Calculated properties

FrYSe2 (R-3m)
functional: PET-MAD-S 1.6+D3(BJ) (machine-learned potential)
shear modulus (Hill average): 20.30 GPa
Young's modulus (Hill average): 50.46 GPa
elastic constant C11: 63.52 GPa
elastic constant C12: 16.00 GPa
elastic constant C13: 17.36 GPa
elastic constant C33: 65.61 GPa

La₂RhPd (Amm2)
functional: PET-OMat-S (machine-learned potential)
formation energy: -0.78 eV per atom

Li₂InGaO₄ (I4̄), at p = 3 GPa
functional: HSE06+BSE
refractive index at 589 nm with excitons: 1.973

Cu₂Co₂PtNi (P4/mmm)
functional: WC
density of states within about 0.4 eV of the Fermi level: 1.149 states/eV per atom
spin polarisation near the Fermi level: -57.45 %
largest spin moment on one atom: 1.744 μB

Cu2TlAlSe4 (I-42m)
functional: LDA
calculated band gap: 0.00 eV

CoPt₂Ni (P2/m), (001) biaxial strain, ε = -1.2%
functional: HSE12
net magnetic moment: 0.88 μB per atom

Co₂MoSi₃ (P4̄m2)
functional: HSE06
shear modulus (Hill average): 114.4 GPa
Young's modulus (Hill average): 292.1 GPa
elastic constant C11: 394.4 GPa
elastic constant C12: 108.2 GPa
elastic constant C13: 145.2 GPa
elastic constant C33: 375.7 GPa

CuPtAg₄ (C2/m)
functional: r2SCAN
lowest optical phonon at the zone centre (negative if imaginary): 59.89 cm⁻¹

Hf₂Nb₂CN₂ (Imm2)
functional: HSE06
remark: without LO-TO splitting
highest zone-center phonon frequency: 645 cm⁻¹

Sr2AuP (R3m), on the lattice of Ba2AuP
functional: HSE06
calculated smallest direct gap: 1.407 eV

HfSn₄S₁₀ (C2/m)
functional: rVV10
lowest optical phonon at the zone centre (negative if imaginary): 35.76 cm⁻¹

Ti₂ZnGe (I4/mmm)
functional: r2SCAN
resistivity at 300 K: 22.1 μΩ cm